Calculated properties

monoclinic hafnium(IV) oxide (space group P2₁/c), Irᵢ center, charge +2, spin 1/2, about Ci symmetry, nucleus: O with 3 Hf at 2.04 to 2.12 Å, 4.99 Å from the atom with the most spin, mean of 2 alike; r2SCAN on HSE06 geometries; ¹⁷O quadrupole coupling constant: -0.65 MHz; integrated spin magnetization in the atom's Voronoi volume: 0.005 electrons
tantalum monophosphide (TaP) (space group I4₁md), free-standing wire, 1.7 nm across and running along [100],, modeled as a periodic Ta₂₄P₂₄ cell of 48 atoms; PBEsol on rescaled r2SCAN geometries (remark: another spin state competes); electronic density of states at the Fermi energy, N(EF): 0.625 states/(eV atom)
gaseous AsH2(NH2), name: aminoarsine; binary-encounter-Bethe (BEB) theory on Hartree-Fock orbitals with an ωB97M-V threshold (remark: not checked against measurements); Maxwellian-averaged ionization rate coefficient at an electron temperature of 2 eV: 2.9e-16 m³/s
bare α-Al2O3(1-102), ordered monolayer of the amine C4H11N (R-NH2 → RNH2*, R = butyl); rev-vdW-DF2 (remark: not checked against measurements; a small difference, which magnifies errors); ΔE_rxn per additional molecule for a coverage change from 2.74 to 4.11 nm⁻² (exothermic if negative): -1.9 eV
zinc monoxide (ZnO), Se_{O} center, ground-state configuration in each charge state; HSE (remark: not checked against measurements); min eig(Pij), elastic dipole tensor, q = +1, EF − E_VBM = 0 (positive for expansion): 12.4 eV; middle eigenvalue of the elastic dipole tensor, charge state +1, EF at the valence band maximum (positive for lattice expansion): 17.5 eV; largest elastic dipole eigenvalue at charge +1, Fermi energy at the valence-band maximum (positive if the lattice expands): 17.5 eV
hydroxylated (0001) surface of hexagonal La₂O₃ with 10.0 OH groups per nm², surface O atom (bonded to 2 La, and to Ti of the adsorbate; 0.1 Å below the adsorbate-free surface's top heavy atom) beside the adsorbed product of the step O-H* + Ti(NMe2)4 → O-Ti(NMe2)3* + HNMe2, at a coverage of 0.83/nm²; r2SCAN+rVV10 (remark: one of several forms of this termination; the surface is metastable, as it has a lower form; the product may have lower forms); shortest O–La bond length: 2.52 Å; maximum O–La bond length: 2.54 Å; bond length between surface O and adsorbate Ti: 1.79 Å
TaN (space group P-62m), Rh migration by the vacancy mechanism, on Ta's site, paired with a vacancy of Ta; RPBE on r2SCAN geometries (remark: the same calculation in r2SCAN missed its lab check; may not be converged with the cell's size); activation energy for diffusion with a frozen-in vacancy concentration: 3.19 eV
a-SiO₂ surface at a coverage of 4.1 OH/nm², band of the Si-O stretch of O bonded to Hf and Si (mixed with the Si-O stretch of OH bonded to Si; the lower in wavenumber of 2 such; 4 modes per cell) at the reacting site after the step O-H* + (O)2Hf(C5H5)(NMe2)* → (O)3Hf(C5H5)* + HNMe2 (earlier: HfCp(NMe2)3 binds at O-H and loses NMe2 as HNMe2, then the grafted group loses NMe2 as HNMe2 to another O-H), lateral cell size 1.5 nm²; r2SCAN+rVV10 (remark: not checked against measurements; one small patch, and a learned potential made the glass; the product may have lower forms); out-of-plane IR intensity per cell: 110 km/mol
uncovered (110) surface of TiO₂ with the rutile structure, ordered monolayer of the carboxylic acid C12H24O3 (R-COOH → RCOO* + H*, R = 11-hydroxyundecyl, H* on a surface anion); optB88-vdW on rev-vdW-DF2 geometries (remark: this kind of calculation missed its lab check; sensitive to the slab's thickness; at one density or more, not every molecule is bonded to the surface; at one density or more, protons moved, so the layer isn't quite the equation's product); coverage Γ of lowest E per molecule (tested at 2.61, 3.49 and 5.23): 2.61 molecules/nm²
GaN(0001) surface with OH on three out of every four top Ga atoms and H₂O on the fourth, reaction O-H* + Ti(NMe2)4 → O-Ti(NMe2)3* + HNMe2 (first ligand exchange), 1.05 nm² slab cell; r2SCAN+rVV10 (remark: this method missed its lab check on barriers; a higher saddle may lie on the way; other bonds change too; the polar slab has an unscreened field; the saddle covers only a later part of the step; the saddle covers only part of the step; the saddle may be that of another motion); Eb,rev referenced to the adsorbed products: 0.45 eV
initially clean bixbyite Y₂O₃(111) after adsorption of 9.3 HCl/nm², lateral cell area of 1.94 nm²; r2SCAN+rVV10 (remark: a rebuilt layer, which a real surface needn't reach; from a provisional projection); mean ICOHP of the intact Y–O back bonds before modification, for surface Y bonded to 3 Cl of the added atoms: -3.83 eV; mean ICOHP of the intact Y–O back bonds after modification, for surface Y bonded to 3 added Cl: -3.50 eV
H-terminated Si(100)-(2×1) (one H per dimer atom), Cu atom (in C5HCuF6O2; bonded to 2 O, and to 3 Si of the surface) of the adsorbed product of the step Si-H* + Cu(hfac)2 → Si-Cu(hfac)* + Hhfac, at a coverage of 0.85/nm²; r2SCAN on r2SCAN+rVV10 geometries (remark: the product may have lower forms); ground-state Bader charge of Cu: 0.39 e; final-state partial charge on Cu from Bader analysis, including the charge of the core hole: 0.94 e; Cu local magnetic moment (spin part, ground state): 0.11 μ_B; spin moment on the copper atom in the core-hole final state: 0.04 μ_B; number of electrons gained by the adsorbate on core-hole formation from Bader analysis, which overestimates the charge transfer: 0.35